the gas-phase dissociative ionization e⁻ + GeOI → GeI⁺ + O + 2 e⁻ by CCSD(T)//ωB97X-D3(BJ) (remark: not checked against measurements) -> reaction threshold energy from thermochemistry at 0 K 11.39 eV
the gas-phase dissociative ionization e⁻ + BMe(OMe)2 → B(OMe)2⁺ + CH3 + 2 e⁻ by r2SCAN-D4//ωB97X-D3(BJ) (remark: not checked against measurements) -> reaction threshold energy from thermochemistry at 0 K 10.36 eV
reaction RuF2(NH2)(g) + e⁻ → RuF(NH2)(g) + F⁻(g) by r2SCAN-D4//ωB97X-D3(BJ) (remark: not checked against measurements; a ground state's spin is unsure) -> reaction threshold energy from thermochemistry at 0 K 0.84 eV
gas-phase dissociative ionization e⁻ + HfMeCl2 → HfCl2 + CH3⁺ + 2 e⁻ by B2GP-PLYP-D3(BJ)//ωB97X-D3(BJ) (remark: not checked against measurements; spin-contaminated) -> reaction threshold energy from thermochemistry at 0 K 12.89 eV